Simulation summary

Q: What does binary-encounter-Bethe (BEB) theory on Hartree-Fock orbitals with an ωB97M-V threshold give for gaseous Zr(OEt)2 (name: diethoxozirconium) (remark: not checked against measurements; Hartree-Fock's electronic state may differ from DFT's; a ground state's spin is unsure; spin-contaminated)?
A: The total ionisation cross section σ_ion for 8 eV electrons is 1.32 Å², the total ionisation cross section σ_ion for 10 eV electrons is 2.35 Å², the total ionisation cross section σ_ion for 12 eV electrons is 3.13 Å², the total ionisation cross section σ_ion for 15 eV electrons is 4.82 Å², the total ionisation cross section σ_ion for 20 eV electrons is 8.43 Å² and the total ionisation cross section σ_ion for 30 eV electrons is 13.8 Å².

Task: estimate the binary-encounter-Bethe (BEB) theory on Hartree-Fock orbitals with an ωB97M-V threshold result for gaseous Ir(Me-amd)(cod) (name: (1,5-cyclooctadiene)(N,N'-dimethylacetamidinato)iridium) (remark: not checked against measurements; Hartree-Fock's electronic state may differ from DFT's).
Answer: total ionisation cross section σ_ion for 8 eV electrons 0.360 Å², total ionisation cross section σ_ion for 10 eV electrons 1.31 Å², total ionisation cross section σ_ion for 12 eV electrons 3.15 Å², total ionisation cross section σ_ion for 15 eV electrons 7.06 Å², total ionisation cross section σ_ion for 20 eV electrons 15.3 Å² and total ionisation cross section σ_ion for 30 eV electrons 27.8 Å²

Q: What does binary-encounter-Bethe (BEB) theory on Hartree-Fock orbitals with an ωB97M-V threshold give for gaseous HfCp(OH)2 (name: (cyclopentadienyl)dihydroxohafnium) (remark: not checked against measurements; Hartree-Fock's electronic state may differ from DFT's)?
A: The total ionisation cross section σ_ion for 8 eV electrons is 0.569 Å², the total ionisation cross section σ_ion for 10 eV electrons is 1.27 Å², the total ionisation cross section σ_ion for 12 eV electrons is 2.30 Å², the total ionisation cross section σ_ion for 15 eV electrons is 4.02 Å², the total ionisation cross section σ_ion for 20 eV electrons is 7.70 Å² and the total ionisation cross section σ_ion for 30 eV electrons is 13.2 Å².

Task: estimate the binary-encounter-Bethe (BEB) theory on Hartree-Fock orbitals with an ωB97M-V threshold result for gaseous Si(NSi2H6) (name: (disilylamido)silicon) (remark: not checked against measurements).
Answer: total ionisation cross section σ_ion for 8 eV electrons 0.441 Å², total ionisation cross section σ_ion for 10 eV electrons 0.987 Å², total ionisation cross section σ_ion for 12 eV electrons 1.61 Å², total ionisation cross section σ_ion for 15 eV electrons 3.25 Å², total ionisation cross section σ_ion for 20 eV electrons 6.52 Å² and total ionisation cross section σ_ion for 30 eV electrons 10.8 Å²

Q: What does binary-encounter-Bethe (BEB) theory on Hartree-Fock orbitals with an ωB97M-V threshold give for gaseous GeMe2(SiH3) (name: dimethyl(silyl)germanium) (remark: not checked against measurements)?
A: The total ionisation cross section σ_ion for 8 eV electrons is 0.158 Å², the total ionisation cross section σ_ion for 10 eV electrons is 0.596 Å², the total ionisation cross section σ_ion for 12 eV electrons is 1.28 Å², the total ionisation cross section σ_ion for 15 eV electrons is 2.84 Å², the total ionisation cross section σ_ion for 20 eV electrons is 6.29 Å² and the total ionisation cross section σ_ion for 30 eV electrons is 10.9 Å².

Q: What does binary-encounter-Bethe (BEB) theory on Hartree-Fock orbitals with an ωB97M-V threshold give for gaseous SiMe2(OSiMe3) (name: dimethyl(trimethylsiloxo)silicon) (remark: not checked against measurements)?
A: The total ionisation cross section σ_ion for 8 eV electrons is 0.210 Å², the total ionisation cross section σ_ion for 10 eV electrons is 0.596 Å², the total ionisation cross section σ_ion for 12 eV electrons is 1.04 Å², the total ionisation cross section σ_ion for 15 eV electrons is 2.50 Å², the total ionisation cross section σ_ion for 20 eV electrons is 7.53 Å² and the total ionisation cross section σ_ion for 30 eV electrons is 14.8 Å².

Task: estimate the binary-encounter-Bethe (BEB) theory on Hartree-Fock orbitals with an ωB97M-V threshold result for gaseous TiCl(OH) (name: chloro(hydroxo)titanium) (remark: not checked against measurements; Hartree-Fock's electronic state may differ from DFT's).
Answer: total ionisation cross section σ_ion for 8 eV electrons 0.0255 Å², total ionisation cross section σ_ion for 10 eV electrons 0.194 Å², total ionisation cross section σ_ion for 12 eV electrons 0.365 Å², total ionisation cross section σ_ion for 15 eV electrons 1.53 Å², total ionisation cross section σ_ion for 20 eV electrons 3.54 Å² and total ionisation cross section σ_ion for 30 eV electrons 6.09 Å²

Q: What does binary-encounter-Bethe (BEB) theory on Hartree-Fock orbitals with an ωB97M-V threshold give for gaseous W(C6H6)2 (name: bis(benzene)tungsten) (remark: not checked against measurements; Hartree-Fock's electronic state may differ from DFT's)?
A: The total ionisation cross section σ_ion for 8 eV electrons is 5.21 Å², the total ionisation cross section σ_ion for 10 eV electrons is 7.91 Å², the total ionisation cross section σ_ion for 12 eV electrons is 10.7 Å², the total ionisation cross section σ_ion for 15 eV electrons is 14.7 Å², the total ionisation cross section σ_ion for 20 eV electrons is 21.4 Å² and the total ionisation cross section σ_ion for 30 eV electrons is 30.7 Å².

Q: What does binary-encounter-Bethe (BEB) theory on Hartree-Fock orbitals with an ωB97M-V threshold give for gaseous NbO(NH2) (name: amidooxoniobium) (remark: not checked against measurements; Hartree-Fock's electronic state may differ from DFT's)?
A: The total ionisation cross section σ_ion for 8 eV electrons is 0.182 Å², the total ionisation cross section σ_ion for 10 eV electrons is 0.585 Å², the total ionisation cross section σ_ion for 12 eV electrons is 1.08 Å², the total ionisation cross section σ_ion for 15 eV electrons is 2.12 Å², the total ionisation cross section σ_ion for 20 eV electrons is 3.99 Å² and the total ionisation cross section σ_ion for 30 eV electrons is 6.41 Å².

Q: What does binary-encounter-Bethe (BEB) theory on Hartree-Fock orbitals with an ωB97M-V threshold give for gaseous GeI (name: iodogermylidyne radical) (remark: not checked against measurements)?
A: The total ionisation cross section σ_ion for 8 eV electrons is 0.175 Å², the total ionisation cross section σ_ion for 10 eV electrons is 0.650 Å², the total ionisation cross section σ_ion for 12 eV electrons is 1.93 Å², the total ionisation cross section σ_ion for 15 eV electrons is 3.92 Å², the total ionisation cross section σ_ion for 20 eV electrons is 6.34 Å² and the total ionisation cross section σ_ion for 30 eV electrons is 8.80 Å².

Task: estimate the binary-encounter-Bethe (BEB) theory on Hartree-Fock orbitals with an ωB97M-V threshold result for gaseous Rh(acac)(cod) (name: (acetylacetonato)(1,5-cyclooctadiene)rhodium) (remark: not checked against measurements; Hartree-Fock's electronic state may differ from DFT's).
Answer: total ionisation cross section σ_ion for 8 eV electrons 0.222 Å², total ionisation cross section σ_ion for 10 eV electrons 0.808 Å², total ionisation cross section σ_ion for 12 eV electrons 2.33 Å², total ionisation cross section σ_ion for 15 eV electrons 5.65 Å², total ionisation cross section σ_ion for 20 eV electrons 13.4 Å² and total ionisation cross section σ_ion for 30 eV electrons 25.4 Å²

Task: estimate the binary-encounter-Bethe (BEB) theory on Hartree-Fock orbitals with an ωB97M-V threshold result for gaseous As(NH2)2 (name: diamidoarsenic) (remark: not checked against measurements).
Answer: total ionisation cross section σ_ion for 8 eV electrons 0.196 Å², total ionisation cross section σ_ion for 10 eV electrons 0.578 Å², total ionisation cross section σ_ion for 12 eV electrons 1.11 Å², total ionisation cross section σ_ion for 15 eV electrons 2.19 Å², total ionisation cross section σ_ion for 20 eV electrons 4.03 Å² and total ionisation cross section σ_ion for 30 eV electrons 6.68 Å²

Task: estimate the binary-encounter-Bethe (BEB) theory on Hartree-Fock orbitals with an ωB97M-V threshold result for gaseous Si2H5(NiPr2) (name: (diisopropylamino)disilane) (remark: not checked against measurements).
Answer: total ionisation cross section σ_ion for 8 eV electrons 0.0399 Å², total ionisation cross section σ_ion for 10 eV electrons 0.477 Å², total ionisation cross section σ_ion for 12 eV electrons 0.958 Å², total ionisation cross section σ_ion for 15 eV electrons 3.17 Å², total ionisation cross section σ_ion for 20 eV electrons 8.97 Å² and total ionisation cross section σ_ion for 30 eV electrons 17.7 Å²

Q: What does binary-encounter-Bethe (BEB) theory on Hartree-Fock orbitals with an ωB97M-V threshold give for gaseous CoCp(CO)(N2) (name: carbonyl(cyclopentadienyl)(dinitrogen)cobalt) (remark: not checked against measurements; its ionization threshold is unsure; Hartree-Fock's electronic state may differ from DFT's; a ground state's spin is unsure)?
A: The total ionisation cross section σ_ion for 8 eV electrons is 0.230 Å², the total ionisation cross section σ_ion for 10 eV electrons is 0.750 Å², the total ionisation cross section σ_ion for 12 eV electrons is 1.45 Å², the total ionisation cross section σ_ion for 15 eV electrons is 2.67 Å², the total ionisation cross section σ_ion for 20 eV electrons is 5.59 Å² and the total ionisation cross section σ_ion for 30 eV electrons is 11.1 Å².

Task: estimate the binary-encounter-Bethe (BEB) theory on Hartree-Fock orbitals with an ωB97M-V threshold result for gaseous Ir(iPr-amd) (name: (N,N'-diisopropylacetamidinato)iridium) (remark: not checked against measurements; Hartree-Fock's electronic state may differ from DFT's).
Answer: total ionisation cross section σ_ion for 8 eV electrons 0.899 Å², total ionisation cross section σ_ion for 10 eV electrons 2.28 Å², total ionisation cross section σ_ion for 12 eV electrons 3.86 Å², total ionisation cross section σ_ion for 15 eV electrons 6.93 Å², total ionisation cross section σ_ion for 20 eV electrons 13.6 Å² and total ionisation cross section σ_ion for 30 eV electrons 23.4 Å²

Q: What does binary-encounter-Bethe (BEB) theory on Hartree-Fock orbitals with an ωB97M-V threshold give for gaseous RhCp(CNMe) (name: (cyclopentadienyl)(methyl isocyanide)rhodium) (remark: not checked against measurements; Hartree-Fock's electronic state may differ from DFT's; a ground state's spin is unsure)?
A: The total ionisation cross section σ_ion for 8 eV electrons is 0.523 Å², the total ionisation cross section σ_ion for 10 eV electrons is 1.51 Å², the total ionisation cross section σ_ion for 12 eV electrons is 2.81 Å², the total ionisation cross section σ_ion for 15 eV electrons is 5.10 Å², the total ionisation cross section σ_ion for 20 eV electrons is 9.61 Å² and the total ionisation cross section σ_ion for 30 eV electrons is 16.4 Å².

Task: estimate the binary-encounter-Bethe (BEB) theory on Hartree-Fock orbitals with an ωB97M-V threshold result for gaseous AlMe(vinyl) (name: methyl(vinyl)aluminium) (remark: not checked against measurements).
Answer: total ionisation cross section σ_ion for 8 eV electrons 0.274 Å², total ionisation cross section σ_ion for 10 eV electrons 0.756 Å², total ionisation cross section σ_ion for 12 eV electrons 1.53 Å², total ionisation cross section σ_ion for 15 eV electrons 2.91 Å², total ionisation cross section σ_ion for 20 eV electrons 5.54 Å² and total ionisation cross section σ_ion for 30 eV electrons 8.96 Å²

Q: What does binary-encounter-Bethe (BEB) theory on Hartree-Fock orbitals with an ωB97M-V threshold give for gaseous Mo(CO)5(OH2) (name: aquapentacarbonylmolybdenum) (remark: not checked against measurements; its ionization threshold is unsure; Hartree-Fock's electronic state may differ from DFT's)?
A: The total ionisation cross section σ_ion for 8 eV electrons is 0.156 Å², the total ionisation cross section σ_ion for 10 eV electrons is 1.22 Å², the total ionisation cross section σ_ion for 12 eV electrons is 2.28 Å², the total ionisation cross section σ_ion for 15 eV electrons is 3.57 Å², the total ionisation cross section σ_ion for 20 eV electrons is 6.47 Å² and the total ionisation cross section σ_ion for 30 eV electrons is 12.7 Å².

Task: estimate the binary-encounter-Bethe (BEB) theory on Hartree-Fock orbitals with an ωB97M-V threshold result for gaseous PtMe(cod) (name: (1,5-cyclooctadiene)(methyl)platinum) (remark: not checked against measurements; Hartree-Fock's electronic state may differ from DFT's).
Answer: total ionisation cross section σ_ion for 8 eV electrons 0.341 Å², total ionisation cross section σ_ion for 10 eV electrons 0.854 Å², total ionisation cross section σ_ion for 12 eV electrons 2.03 Å², total ionisation cross section σ_ion for 15 eV electrons 4.82 Å², total ionisation cross section σ_ion for 20 eV electrons 10.7 Å² and total ionisation cross section σ_ion for 30 eV electrons 19.5 Å²

Q: What does binary-encounter-Bethe (BEB) theory on Hartree-Fock orbitals with an ωB97M-V threshold give for gaseous RhCp(PF3) (name: (cyclopentadienyl)(trifluorophosphine)rhodium) (remark: not checked against measurements; Hartree-Fock's electronic state may differ from DFT's; a ground state's spin is unsure)?
A: The total ionisation cross section σ_ion for 8 eV electrons is 0.213 Å², the total ionisation cross section σ_ion for 10 eV electrons is 0.773 Å², the total ionisation cross section σ_ion for 12 eV electrons is 1.64 Å², the total ionisation cross section σ_ion for 15 eV electrons is 3.36 Å², the total ionisation cross section σ_ion for 20 eV electrons is 6.87 Å² and the total ionisation cross section σ_ion for 30 eV electrons is 13.1 Å².

Q: What does binary-encounter-Bethe (BEB) theory on Hartree-Fock orbitals with an ωB97M-V threshold give for gaseous AsMe2 (name: dimethylarsenic) (remark: not checked against measurements)?
A: The total ionisation cross section σ_ion for 8 eV electrons is 0.0179 Å², the total ionisation cross section σ_ion for 10 eV electrons is 0.406 Å², the total ionisation cross section σ_ion for 12 eV electrons is 1.09 Å², the total ionisation cross section σ_ion for 15 eV electrons is 2.23 Å², the total ionisation cross section σ_ion for 20 eV electrons is 4.55 Å² and the total ionisation cross section σ_ion for 30 eV electrons is 7.70 Å².

Q: What does binary-encounter-Bethe (BEB) theory on Hartree-Fock orbitals with an ωB97M-V threshold give for gaseous SrMe (name: methylstrontium) (remark: not checked against measurements)?
A: The total ionisation cross section σ_ion for 8 eV electrons is 2.44 Å², the total ionisation cross section σ_ion for 10 eV electrons is 3.92 Å², the total ionisation cross section σ_ion for 12 eV electrons is 5.03 Å², the total ionisation cross section σ_ion for 15 eV electrons is 6.52 Å², the total ionisation cross section σ_ion for 20 eV electrons is 8.18 Å² and the total ionisation cross section σ_ion for 30 eV electrons is 9.56 Å².

Q: What does binary-encounter-Bethe (BEB) theory on Hartree-Fock orbitals with an ωB97M-V threshold give for gaseous Zn(acac) (name: (acetylacetonato)zinc) (remark: not checked against measurements)?
A: The total ionisation cross section σ_ion for 8 eV electrons is 0.119 Å², the total ionisation cross section σ_ion for 10 eV electrons is 0.602 Å², the total ionisation cross section σ_ion for 12 eV electrons is 1.25 Å², the total ionisation cross section σ_ion for 15 eV electrons is 2.36 Å², the total ionisation cross section σ_ion for 20 eV electrons is 5.26 Å² and the total ionisation cross section σ_ion for 30 eV electrons is 10.1 Å².

Q: What does binary-encounter-Bethe (BEB) theory on Hartree-Fock orbitals with an ωB97M-V threshold give for gaseous Mn(MeCp)(CO)3 (name: tricarbonyl(methylcyclopentadienyl)manganese) (remark: not checked against measurements; its ionization threshold is unsure; Hartree-Fock's electronic state may differ from DFT's)?
A: The total ionisation cross section σ_ion for 8 eV electrons is 0.0962 Å², the total ionisation cross section σ_ion for 10 eV electrons is 0.833 Å², the total ionisation cross section σ_ion for 12 eV electrons is 1.67 Å², the total ionisation cross section σ_ion for 15 eV electrons is 3.05 Å², the total ionisation cross section σ_ion for 20 eV electrons is 6.86 Å² and the total ionisation cross section σ_ion for 30 eV electrons is 14.2 Å².

Q: What does binary-encounter-Bethe (BEB) theory on Hartree-Fock orbitals with an ωB97M-V threshold give for gaseous InMe2(NEtMe) (name: (ethylmethylamido)dimethylindium) (remark: not checked against measurements)?
A: The total ionisation cross section σ_ion for 8 eV electrons is 0.134 Å², the total ionisation cross section σ_ion for 10 eV electrons is 0.598 Å², the total ionisation cross section σ_ion for 12 eV electrons is 1.40 Å², the total ionisation cross section σ_ion for 15 eV electrons is 3.10 Å², the total ionisation cross section σ_ion for 20 eV electrons is 7.63 Å² and the total ionisation cross section σ_ion for 30 eV electrons is 14.1 Å².

Q: What does binary-encounter-Bethe (BEB) theory on Hartree-Fock orbitals with an ωB97M-V threshold give for gaseous SiH2(NEt2)2 (name: bis(diethylamino)silane (BDEAS)) (remark: not checked against measurements)?
A: The total ionisation cross section σ_ion for 8 eV electrons is 0.0134 Å², the total ionisation cross section σ_ion for 10 eV electrons is 0.432 Å², the total ionisation cross section σ_ion for 12 eV electrons is 1.03 Å², the total ionisation cross section σ_ion for 15 eV electrons is 3.15 Å², the total ionisation cross section σ_ion for 20 eV electrons is 9.39 Å² and the total ionisation cross section σ_ion for 30 eV electrons is 19.0 Å².

Q: What does binary-encounter-Bethe (BEB) theory on Hartree-Fock orbitals with an ωB97M-V threshold give for gaseous V(NH2)3 (name: triamidovanadium) (remark: not checked against measurements; Hartree-Fock's electronic state may differ from DFT's)?
A: The total ionisation cross section σ_ion for 8 eV electrons is 0.0366 Å², the total ionisation cross section σ_ion for 10 eV electrons is 0.255 Å², the total ionisation cross section σ_ion for 12 eV electrons is 0.896 Å², the total ionisation cross section σ_ion for 15 eV electrons is 2.11 Å², the total ionisation cross section σ_ion for 20 eV electrons is 4.50 Å² and the total ionisation cross section σ_ion for 30 eV electrons is 7.86 Å².

Task: estimate the binary-encounter-Bethe (BEB) theory on Hartree-Fock orbitals with an ωB97M-V threshold result for gaseous ZnCl(iPr-amd) (name: chloro(N,N'-diisopropylacetamidinato)zinc) (remark: not checked against measurements).
Answer: total ionisation cross section σ_ion for 8 eV electrons 0.0320 Å², total ionisation cross section σ_ion for 10 eV electrons 0.405 Å², total ionisation cross section σ_ion for 12 eV electrons 0.944 Å², total ionisation cross section σ_ion for 15 eV electrons 3.24 Å², total ionisation cross section σ_ion for 20 eV electrons 9.23 Å² and total ionisation cross section σ_ion for 30 eV electrons 18.5 Å²

Task: estimate the binary-encounter-Bethe (BEB) theory on Hartree-Fock orbitals with an ωB97M-V threshold result for gaseous IrCp(OH2) (name: aqua(cyclopentadienyl)iridium) (remark: not checked against measurements; Hartree-Fock's electronic state may differ from DFT's; a ground state's spin is unsure).
Answer: total ionisation cross section σ_ion for 8 eV electrons 0.923 Å², total ionisation cross section σ_ion for 10 eV electrons 2.13 Å², total ionisation cross section σ_ion for 12 eV electrons 3.80 Å², total ionisation cross section σ_ion for 15 eV electrons 6.19 Å², total ionisation cross section σ_ion for 20 eV electrons 10.3 Å² and total ionisation cross section σ_ion for 30 eV electrons 16.1 Å²

Task: estimate the binary-encounter-Bethe (BEB) theory on Hartree-Fock orbitals with an ωB97M-V threshold result for gaseous Ta(NH2)4 (name: tetraamidotantalum) (remark: not checked against measurements; Hartree-Fock's electronic state may differ from DFT's).
Answer: total ionisation cross section σ_ion for 8 eV electrons 0.453 Å², total ionisation cross section σ_ion for 10 eV electrons 0.793 Å², total ionisation cross section σ_ion for 12 eV electrons 1.69 Å², total ionisation cross section σ_ion for 15 eV electrons 3.34 Å², total ionisation cross section σ_ion for 20 eV electrons 6.62 Å² and total ionisation cross section σ_ion for 30 eV electrons 11.1 Å²

Task: estimate the binary-encounter-Bethe (BEB) theory on Hartree-Fock orbitals with an ωB97M-V threshold result for gaseous MoCpMe (name: (cyclopentadienyl)(methyl)molybdenum) (remark: not checked against measurements; Hartree-Fock's electronic state may differ from DFT's).
Answer: total ionisation cross section σ_ion for 8 eV electrons 0.264 Å², total ionisation cross section σ_ion for 10 eV electrons 0.974 Å², total ionisation cross section σ_ion for 12 eV electrons 2.40 Å², total ionisation cross section σ_ion for 15 eV electrons 4.59 Å², total ionisation cross section σ_ion for 20 eV electrons 8.77 Å² and total ionisation cross section σ_ion for 30 eV electrons 14.5 Å²

Q: What does binary-encounter-Bethe (BEB) theory on Hartree-Fock orbitals with an ωB97M-V threshold give for gaseous NbO (name: niobium monoxide) (remark: not checked against measurements; Hartree-Fock's electronic state may differ from DFT's)?
A: The total ionisation cross section σ_ion for 8 eV electrons is 0.270 Å², the total ionisation cross section σ_ion for 10 eV electrons is 0.863 Å², the total ionisation cross section σ_ion for 12 eV electrons is 1.53 Å², the total ionisation cross section σ_ion for 15 eV electrons is 2.57 Å², the total ionisation cross section σ_ion for 20 eV electrons is 4.08 Å² and the total ionisation cross section σ_ion for 30 eV electrons is 5.69 Å².